Computed values

Formula  Symmetry  System  Functional  Remark  Harmonic frequency [cm^-1]  Harmonic wavenumber after ¹⁴N → ¹⁵N isotopic substitution at the defect N atom [cm^-1]  Harmonic LVM frequency with one ¹⁶O located 1.38 Å from the defect N replaced by ¹⁸O [cm^-1]
monoclinic HfO2  P21/c  Ca on Hf's site next to N on O's site, charge 0, at a 3-fold site of O, C1 symmetry, local vibrational mode: the only one, mainly a stretch of O-N  r2SCAN meta-GGA  its lab check passed, but had no case like this  1013  997  985